First-principles data

At the LDA level, ordered Hf0.5Zr0.5O2 (010) in P21/m (7.2 Å film) (remark: doubtful: it includes the strain energy of another functional's geometry) shows a surface energy per unit area of 1.3 J m⁻².
At the PW91 level, ScNbGa2 (110) in P4/mmm (4.1 Å film) (remark: doubtful: it includes the strain energy of another functional's geometry) shows a surface energy per unit area of 1.1 J m⁻².
According to PW91, Zr2Ag (001) in I4/mmm (17.9 Å film) (remark: doubtful: it includes the strain energy of another functional's geometry) has a surface energy per unit area of 2.2 J m⁻².
At the MACE-MPA-0 (machine-learned potential) level, the (010) surface of Ge2BiSbTe5 in Cm (9.1 Å film) (remark: doubtful: the cell's symmetry or starting geometry may have kept it from a lower structure) shows a surface energy per unit area of 0.1 J m⁻².
At the PET-MAD-S 1.6 (machine-learned potential) level, rutile vanadium dioxide (001) (6.8 Å film) shows a surface energy per unit area of 1.4 J m⁻².
According to SevenNet-0+D3(BJ) (machine-learned potential), the (100) surface of Sr2TiSnO6 in I4/m (5.6 Å film) has a surface energy per unit area of 1.1 J m⁻².
According to EAM (force field), the (111) surface of W3Ni in Pm-3m (4.5 Å film) has a surface energy per unit area of 2.1 J m⁻².
According to r²SCAN, ReFe3 (0001) in P63/mmc (10.0 Å film) (remark: doubtful) has a surface energy per unit area of 3.3 J m⁻².
According to GGA-PBEsol, the (10-11) face of germanium(IV) sulfide (GeS2) in P3221 (8.0 Å film) has a surface energy per unit area of 0.5 J m⁻².
According to SevenNet-0 (machine-learned potential), the (100) surface of SrHfO3 in Pnma (5.8 Å film) has a surface energy per unit area of 1.0 J m⁻².
According to PET-OMAD-S (machine-learned potential), the (010) surface of InGaAsSb in Pmm2 (19.8 Å film) has a surface energy per unit area of 0.5 J m⁻².
According to GGA-PBE, the (10-10) surface of 1T-NiTe2 in P-3m1 (16.6 Å film) has a surface energy per unit area of 0.4 J m⁻².
According to RPBE+D3, Rb3BrI2 (110) in P4/mmm (9.1 Å film) (remark: doubtful: it includes the strain energy of another functional's geometry) has a surface energy per unit area of 0.2 J m⁻².
In the lab, SiO2 (phase not stated) shows a mean surface energy of 0.3 J/m². According to Vashishta (force field), alpha-cristobalite silicon dioxide (100) in P41212 (10.1 Å film) has a surface energy per unit area of 0.3 J m⁻².
According to GGA-PBE, the (0001) surface of Mo3TlTe3 in P63/m (9.1 Å film) (remark: doubtful: it includes the strain energy of another functional's geometry) has a surface energy per unit area of 0.7 J m⁻².
According to MACE-MPA-0 (machine-learned potential), the (001) surface of MgGeO3 in C2/m (12.5 Å film) has a surface energy per unit area of 0.6 J m⁻².
According to MACE-MPA-0 (machine-learned potential), the (0001) surface of ilmenite CdSnO3 in R-3 (5.0 Å film) has a surface energy per unit area of 0.6 J m⁻².
According to PET-MAD-S 1.6 (machine-learned potential), Cd3STe2 (100) in I-4m2 (6.8 Å film) has a surface energy per unit area of 0.3 J m⁻².
According to r²SCAN, InBP2 (11-20) in P3m1 (5.4 Å film) has a surface energy per unit area of 0.3 J m⁻².
At the PBE+D3 level, beta-germanium(IV) nitride (0001) in P63/m (6.2 Å film) (remark: doubtful: it includes the strain energy of another functional's geometry) shows a surface energy per unit area of 2.0 J m⁻².
At the PET-OMat-S (machine-learned potential) level, WTiC2 (11-20) in R-3m (4.6 Å film) shows a surface energy per unit area of 2.8 J m⁻².
When Ta (bcc, Im-3m) is measured, the mean surface energy is 2.9 J/m² (value for 0 K). According to MACE-MPA-0 (machine-learned potential), the (111) surface of Ta in Im-3m (3.8 Å film) has a surface energy per unit area of 2.8 J m⁻².
According to CHGNet 0.3.0 (machine-learned potential), ordered Ga0.5Al0.5N (11-20) in R3m (6.3 Å film) has a surface energy per unit area of 1.3 J m⁻².
At the LDA level, zinc metagermanate ilmenite (11-20) (7.6 Å film) (remark: doubtful: it includes the strain energy of another functional's geometry) shows a surface energy per unit area of 1.6 J m⁻².
According to PBE+D3, AgPS3 (110) in C2/m (5.7 Å film) (remark: doubtful: it includes the strain energy of another functional's geometry) has a surface energy per unit area of 0.2 J m⁻².
At the GGA-PBE level, the (100) surface of W3GeSi5 in Fmm2 (9.1 Å film) (remark: doubtful: it includes the strain energy of another functional's geometry) shows a surface energy per unit area of 2.1 J m⁻².
According to PET-OMat-S (machine-learned potential), the (010) surface of Pt2GeSi in Pmc21 (6.1 Å film) has a surface energy per unit area of 1.4 J m⁻².
At the PET-OMat-S (machine-learned potential) level, the (001) face of iron pyrite (FeS2) (5.3 Å film) shows a surface energy per unit area of 1.0 J m⁻².
According to r²SCAN, α-lead(II) fluoride (010) in Pnma (3.9 Å film) (remark: doubtful: it includes the strain energy of another functional's geometry) has a surface energy per unit area of 0.3 J m⁻².
At the BLYP level, the (001) surface of rock-salt ScC in Fm-3m (4.6 Å film) (remark: doubtful: it includes the strain energy of another functional's geometry) shows a surface energy per unit area of 1.1 J m⁻².
At the GGA-PBEsol level, RuIr (11-20) in P-6m2 (6.8 Å film) shows a surface energy per unit area of 3.7 J m⁻².
At the PET-OMAD-S (machine-learned potential) level, ordered Cd0.2Zn0.8Te (100) in I-4m2 (4.4 Å film) shows a surface energy per unit area of 0.3 J m⁻².